DFT results

We ran r²SCAN on a neutral Se vacancy in AgInTeSe (space group I212121) (Se-rich) and found that its formation energy is 2.20 eV.

When a neutral tin monovacancy in K2Pt2Sn (space group C2/c) (at the Sn-rich extreme) is calculated with r2SCAN+rVV10, the formation energy is 2.83 eV.

When a neutral oxygen monovacancy in Ba2ThHf6O16 (space group R-3) (at the O-rich extreme) is calculated with r²SCAN, the formation energy is 6.50 eV.

We ran r²SCAN on a neutral nitrogen monovacancy in Hf4CuN2 (space group Cmcm) (at the N-rich extreme) and found that its formation energy is 4.35 eV.

When a neutral aluminum monovacancy in UPd5Al2 (space group I4/mmm) (at the Al-rich extreme) is calculated with r²SCAN, the formation energy is 2.25 eV.

When a neutral sulfur monovacancy in Li2ZnSnS4 (space group Pc) (at the S-rich extreme) is calculated with r²SCAN, the formation energy is 2.05 eV.

When a neutral germanium monovacancy in Ge4Se3S (space group P-1) (at the Ge-rich extreme) is calculated with r2SCAN+rVV10, the formation energy is 1.21 eV.

When a neutral nitrogen monovacancy in Ca2Eu2In2N (space group I4_1/amd) (at the N-rich extreme) is calculated with r²SCAN, the formation energy is 2.76 eV.

We ran r2SCAN+rVV10 on a neutral tellurium monovacancy in CdBe4Te5 (space group I-4m2) (at the Te-rich extreme) and found that its formation energy is 2.40 eV.

When a neutral nitrogen monovacancy in SrBe2N2 (space group I4/mcm) (at the N-rich extreme) is calculated with r2SCAN+rVV10, the formation energy is 5.07 eV.

We ran r2SCAN+rVV10 on a neutral Hg vacancy in Hg2CdTe2S (space group Cmc21) (Hg-rich) and found that its formation energy is 1.61 eV.

When a neutral Bi vacancy in BaBi2O6 (space group P-31m) (Bi-rich) is calculated with r2SCANh, the formation energy is 6.61 eV.

We ran HSE on a neutral Se vacancy in CdZn4Se5 (space group I-4m2) (Se-rich) and found that its formation energy is 3.01 eV.

When a neutral sulfur monovacancy in CdAlSbS (space group R3m) (at the S-rich extreme) is calculated with r²SCAN, the formation energy is 3.49 eV.

We ran r²SCAN on a neutral oxygen monovacancy in orthorhombic CdSnO3 (at the O-rich extreme) and found that its formation energy is 4.15 eV.

When a neutral oxygen monovacancy in Na2Mo2O7 (space group P-1) (at the O-rich extreme) is calculated with r²SCAN, the formation energy is 3.80 eV.

When a neutral oxygen monovacancy in HfGeO4 (space group I4_1/amd) (at the O-rich extreme) is calculated with r²SCAN, the formation energy is 4.06 eV.

We ran r2SCAN+rVV10 on a neutral tellurium monovacancy in AgCu2GeTe4 (space group I-42m) (at the Te-rich extreme) and found that its formation energy is 1.92 eV.

When a neutral oxygen monovacancy in AgC2O2 (space group P2_1/c) (at the O-rich extreme) is calculated with r2SCAN+rVV10, the formation energy is 2.97 eV.

We ran r²SCAN on a neutral gallium monovacancy in Ni2GaAs (space group P2_1/c) (at the Ga-rich extreme) and found that its formation energy is 1.97 eV.

When a neutral oxygen monovacancy in BaNb7O9 (space group P4/mmm) (at the O-rich extreme) is calculated with r²SCAN, the formation energy is 5.54 eV.

When a neutral zinc monovacancy in Cd2ZnS3 (space group Imm2) (at the Zn-rich extreme) is calculated with r²SCAN, the formation energy is 4.56 eV.

We ran r²SCAN on a neutral sulfur monovacancy in Sc6AsS4 (space group Cmcm) (at the S-rich extreme) and found that its formation energy is 4.26 eV.

We ran r2SCAN+U on a neutral oxygen monovacancy in Li2Mn2Si2O7 (space group Ama2) (at the O-rich extreme) and found that its formation energy is 5.99 eV.